Simulation summary

Calculations on a Zn atom (neighbours O at 2.03, 2.04, 2.18 and 2.44 Å; H at 1.63 Å; nearest metal Zn at 3.00 Å; 1.63 Å from the defect) at two interstitial H from a split H2 (charge 0; as one H on metal and a hydroxyl; the metals nearest to either H are Zn at 1.6 Å, Zn at 2.3 Å, Zn at 2.4 Å, Zn at 2.4 Å and Zn at 2.6 Å) in indium zinc oxide (amorphous, 1 In per 3 Zn) with HSE06 on r2SCAN geometries (remark: such values missed their lab check; a learned potential made the glass) yield a ⁶⁷Zn C_Q of -27.7 MHz and an EFG asymmetry parameter η of 0.82.
Calculations on a Zn atom (bonded to 4 O; 3.36 Å from the defect) at an O vacancy (charge +2; the missing O was bonded to 2 In and 2 Zn; nearest metals Zn at 2.0 Å, In at 2.4 Å, Zn at 2.6 Å, In at 2.9 Å and Zn at 3.3 Å) in amorphous In-Zn oxide (In:Zn = 1:5) with LAK on r2SCAN geometries (remark: such values missed their lab check; a learned potential made the glass) yield a ⁶⁷Zn C_Q of 13.8 MHz.
With LAK on r2SCAN geometries, we obtain for a Zn atom (bonded to 3 O; to 4 O without the defect; 2.63 Å from the defect) at an O vacancy (charge +2; the missing O was bonded to 1 Ga and 3 Zn; nearest metals Zn at 2.4 Å, Zn at 2.5 Å, Zn at 2.6 Å, Ga at 2.7 Å and In at 3.1 Å) in amorphous 3:2:1 indium-gallium-zinc oxide (remark: such values missed their lab check; a learned potential made the glass) a ⁶⁷Zn C_Q of 59.0 MHz.
Calculations on a Zn atom (bonded to 4 O; 2.42 Å from the defect) at interstitial H (charge +1; as a hydroxyl; nearest metals Ga at 2.3 Å, Zn at 2.4 Å, Zn at 2.5 Å, Zn at 2.7 Å and Ga at 2.9 Å) in amorphous 1:3:2 indium-gallium-zinc oxide with DFT-r2SCAN (remark: such values missed their lab check; a learned potential made the glass; includes a lasting rearrangement of the glass) yield a ⁶⁷Zn C_Q of 15.3 MHz and an EFG asymmetry parameter η of 0.56.
With DFT-r2SCAN, we obtain for a Zn atom (bonded to 4 O at 1.95 to 2.08 Å) in gallium zinc oxide (amorphous, 1 Ga per 5 Zn) (defect-free, quenched sample 6) (remark: such values missed their lab check; a learned potential made the glass) a ⁶⁷Zn C_Q of -11.0 MHz and an EFG asymmetry parameter η of 0.57.
Calculations on a Zn atom (bonded to 4 O at 1.87 to 2.07 Å) in amorphous 2:1:1 indium-gallium-zinc oxide (defect-free, quenched sample 8) with DFT-r2SCAN (remark: such values missed their lab check; a learned potential made the glass) yield a ⁶⁷Zn C_Q of -30.2 MHz and an EFG asymmetry parameter η of 0.34.
With LAK on r2SCAN geometries, we obtain for a Zn atom (bonded to 4 O; 3.23 Å from the defect) at interstitial H (charge -1; as a hydroxyl; nearest metals Ga at 2.5 Å, In at 2.7 Å, Ga at 2.9 Å, In at 2.9 Å and Ga at 3.1 Å) in amorphous In-Ga-Zn oxide (In:Ga:Zn = 2:3:1) (remark: such values missed their lab check; a learned potential made the glass; metals trap two of the electrons, and in HSE06 such forms are almost never as stable as charge +1) a ⁶⁷Zn C_Q of 19.4 MHz.
With HSE06 on r2SCAN geometries, we obtain for a Zn atom (bonded to 4 O; to 5 O without the defect; 3.13 Å from the defect) at an O vacancy holding one H (charge +1; as H on metal; the missing O was bonded to 3 Ga; nearest metals Ga at 1.8 Å, Ga at 2.3 Å, Ga at 3.1 Å, Zn at 3.1 Å and Ga at 3.5 Å) in gallium zinc oxide (amorphous, 5 Ga per 1 Zn) (remark: such values missed their lab check; a learned potential made the glass) a ⁶⁷Zn C_Q of 27.7 MHz.
Calculations on a Zn atom (bonded to 4 O; 3.70 Å from the defect) at an O vacancy holding one H (charge -1; as H on metal; the missing O was bonded to 1 Ga and 2 Zn; nearest metals Ga at 1.7 Å, Zn at 2.0 Å, Zn at 2.3 Å, Zn at 2.8 Å and Ga at 3.6 Å) in gallium zinc oxide (amorphous, 1 Ga per 1 Zn) with DFT-r2SCAN (remark: such values missed their lab check; a learned potential made the glass; it may ionize in a larger cell; metals trap two of the electrons) yield a ⁶⁷Zn C_Q of -12.2 MHz and an EFG asymmetry parameter η of 0.17.
With LAK on r2SCAN geometries, we obtain for a Zn atom (bonded to 4 O; 3.10 Å from the defect) at interstitial H (charge -1; as H on metal; nearest metals Zn at 1.6 Å, Zn at 1.8 Å, Ga at 2.5 Å, Zn at 3.1 Å and In at 3.2 Å) in amorphous 1:3:6 indium-gallium-zinc oxide (remark: such values missed their lab check; a learned potential made the glass; usually not the lowest form at this charge) a ⁶⁷Zn C_Q of 16.5 MHz.
Calculations on a Zn atom (bonded to 5 O; 3.76 Å from the defect) at an O vacancy with one H 3.1 Å away (charge -1; as H on metal; the missing O was bonded to 1 In, 2 Ga and 1 Zn; the metals nearest to the vacant site are Zn at 1.6 Å, In at 2.0 Å, Ga at 2.3 Å, In at 3.2 Å and Ga at 3.4 Å) in low-density non-crystalline InGaZnO4 (mass density 5.24 g/cm³) with HSE06 on r2SCAN geometries (remark: such values missed their lab check; a learned potential made the glass; it may ionize in a larger cell; metals trap two of the electrons, and in HSE06 such forms are almost never as stable as charge +1) yield a ⁶⁷Zn C_Q of -25.0 MHz.
With LAK on r2SCAN geometries, we obtain for a Zn atom (bonded to 4 O; 2.35 Å from the defect) at an O vacancy holding two H (charge +2; as one H on metal and a hydroxyl; the missing O was bonded to 1 In and 3 Zn; nearest metals Zn at 1.9 Å, Zn at 2.0 Å, In at 2.2 Å, Zn at 2.2 Å and Zn at 2.8 Å) in indium zinc oxide (amorphous, 1 In per 2 Zn) (remark: such values missed their lab check; a learned potential made the glass) a ⁶⁷Zn C_Q of 31.4 MHz.
With DFT-r2SCAN, we obtain for a Zn atom (bonded to 4 O; 3.18 Å from the defect) at an O vacancy (charge +2; the missing O was bonded to 2 In and 2 Zn; nearest metals Zn at 2.3 Å, In at 2.3 Å, In at 2.4 Å, Zn at 2.9 Å and Zn at 3.2 Å) in amorphous In-Ga-Zn oxide (In:Ga:Zn = 1:1:2) (remark: such values missed their lab check; a learned potential made the glass; includes a lasting rearrangement of the glass) a ⁶⁷Zn C_Q of 25.9 MHz and an EFG asymmetry parameter η of 0.62.
Calculations on a Zn atom (bonded to 4 O; 3.33 Å from the defect) at an O vacancy holding one H (charge -1; as H on metal; the missing O was bonded to 4 In; nearest metals In at 2.1 Å, In at 2.1 Å, In at 2.5 Å, In at 2.6 Å and In at 2.8 Å) in amorphous In-Ga-Zn oxide (In:Ga:Zn = 3:1:1) with HSE06 on r2SCAN geometries (remark: such values missed their lab check; a learned potential made the glass; it may ionize in a larger cell; metals trap two of the electrons, and in HSE06 such forms are almost never as stable as charge +1) yield a ⁶⁷Zn C_Q of 15.9 MHz.
Calculations on a Zn atom (bonded to 3 O and 1 H; to 4 O without the defect; 1.75 Å from the defect) at two interstitial H from a split H2 (charge 0; as one H on metal and a hydroxyl; the metals nearest to either H are Zn at 1.6 Å, Zn at 1.7 Å, In at 2.6 Å, Zn at 2.6 Å and In at 2.6 Å) in indium zinc oxide (amorphous, 2 In per 1 Zn) with HSE06 on r2SCAN geometries (remark: such values missed their lab check; a learned potential made the glass; the sign means little, as η is near 1) yield a ⁶⁷Zn C_Q of -15.8 MHz.
With HSE06 on r2SCAN geometries, we obtain for a Zn atom (bonded to 5 O; to 4 O without the defect; 2.68 Å from the defect) at interstitial H (charge -1; as a hydroxyl; nearest metals In at 2.7 Å, Zn at 2.7 Å, Ga at 2.8 Å, Zn at 2.8 Å and Zn at 3.3 Å) in amorphous 5:1:6 indium-gallium-zinc oxide (remark: such values missed their lab check; a learned potential made the glass; it may ionize in a larger cell; metals trap two of the electrons, and in HSE06 such forms are almost never as stable as charge +1) a ⁶⁷Zn C_Q of -14.8 MHz.
With HSE06 on r2SCAN geometries, we obtain for a Zn atom (bonded to 4 O; to 5 O without the defect; 2.46 Å from the defect) at an O vacancy holding one H (charge +1; as H on metal; the missing O was bonded to 2 Ga and 2 Zn; nearest metals Ga at 1.8 Å, Ga at 1.9 Å, Zn at 2.5 Å, Zn at 2.7 Å and Zn at 3.3 Å) in amorphous 1:1:4 indium-gallium-zinc oxide (remark: such values missed their lab check; a learned potential made the glass; includes a lasting rearrangement of the glass) a ⁶⁷Zn C_Q of -13.5 MHz.
Calculations on a Zn atom (neighbours O at 1.92, 1.93 and 1.95 Å; H at 1.71 Å; nearest metal Ga at 3.12 Å; 1.71 Å from the defect) at an O vacancy holding one H (charge +1; as H on metal; the missing O was bonded to 2 In, 1 Ga and 1 Zn; nearest metals Zn at 2.0 Å, In at 2.2 Å, In at 2.3 Å, Ga at 2.5 Å and In at 3.3 Å) in amorphous 1:2:1 indium-gallium-zinc oxide with DFT-r2SCAN (remark: such values missed their lab check; a learned potential made the glass) yield a ⁶⁷Zn C_Q of 13.5 MHz and an EFG asymmetry parameter η of 0.61.
Calculations on a Zn atom (bonded to 4 O; 3.41 Å from the defect) at an O vacancy holding one H (charge +1; as H on metal; the missing O was bonded to 2 Ga and 1 Zn; nearest metals Ga at 1.7 Å, Zn at 2.0 Å, Ga at 2.5 Å, Zn at 2.9 Å and Ga at 3.1 Å) in gallium zinc oxide (amorphous, 2 Ga per 1 Zn) with HSE06 on r2SCAN geometries (remark: such values missed their lab check; a learned potential made the glass; includes a lasting rearrangement of the glass) yield a ⁶⁷Zn C_Q of -21.9 MHz.
With HSE06 on r2SCAN geometries, we obtain for a Zn atom (bonded to 5 O at 1.97 to 2.17 Å) in gallium zinc oxide (amorphous, 1 Ga per 2 Zn) (defect-free, quenched sample 3) (remark: such values missed their lab check; a learned potential made the glass) a ⁶⁷Zn C_Q of 28.3 MHz.
With HSE06 on r2SCAN geometries, we obtain for a Zn atom (bonded to 4 O; 3.71 Å from the defect) at an O vacancy (charge 0; the missing O was bonded to 4 In; nearest metals In at 1.7 Å, In at 2.0 Å, In at 2.5 Å, In at 2.9 Å and Zn at 3.7 Å) in amorphous In-Ga-Zn oxide (In:Ga:Zn = 10:1:1) (remark: such values missed their lab check; a learned potential made the glass; the sign means little, as η is near 1) a ⁶⁷Zn C_Q of -17.0 MHz.
With DFT-r2SCAN, we obtain for a Zn atom (bonded to 5 O at 1.92 to 2.40 Å) in amorphous In-Ga-Zn oxide (In:Ga:Zn = 2:1:3) (defect-free, quenched sample 6) (remark: such values missed their lab check; a learned potential made the glass; the sign means little, as η is near 1) a ⁶⁷Zn C_Q of -21.5 MHz and an EFG asymmetry parameter η of 0.90.
With LAK on r2SCAN geometries, we obtain for a Zn atom (bonded to 4 O; 2.63 Å from the defect) at an O vacancy holding two H (charge +2; as one H on metal and a hydroxyl; the missing O was bonded to 3 Ga and 1 Zn; nearest metals Ga at 1.8 Å, Ga at 2.0 Å, Ga at 2.4 Å, Zn at 2.7 Å and Ga at 3.5 Å) in amorphous 1:4:1 indium-gallium-zinc oxide (remark: such values missed their lab check; a learned potential made the glass) a ⁶⁷Zn C_Q of -22.9 MHz.
Calculations on a Zn atom (bonded to 4 O; 3.71 Å from the defect) at an O vacancy holding one H (charge -1; as H on metal; the missing O was bonded to 1 In, 1 Ga and 1 Zn; nearest metals Ga at 1.5 Å, Zn at 1.9 Å, In at 2.0 Å, Zn at 3.4 Å and Zn at 3.7 Å) in amorphous 2:1:2 indium-gallium-zinc oxide with LAK on r2SCAN geometries (remark: such values missed their lab check; a learned potential made the glass; it may ionize in a larger cell; metals trap two of the electrons, and in HSE06 such forms are almost never as stable as charge +1) yield a ⁶⁷Zn C_Q of 22.7 MHz.